{"formula": "La₁₃Mn₂Ag₄", "sg": "Immm, orthorhombic", "xc": "DFT (r2SCAN)", "enthalpy of formation [eV atom⁻¹]": -0.03}
{"formula": "Ce₂FeAl₆", "sg": "Fm3̄m, cubic", "xc": "DFT (r2SCAN)", "mass density [g/cm³]": 4.77, "decomposition energy (negative if stable) [meV atom⁻¹]": 37, "cohesive energy per atom [eV atom⁻¹]": 4.20, "density of states at the Fermi level [per eV per atom]": 0.72}
{"formula": "K₄CdP₂", "sg": "R3̄m, rhombohedral", "xc": "r2SCAN+rVV10", "theoretical minimum direct energy gap [eV]": 1.24}
{"formula": "Zr₂BeSiS", "sg": "P6̄m2, hexagonal", "xc": "DFT (r2SCAN)", "net magnetic moment μ [μB/atom]": 0.00}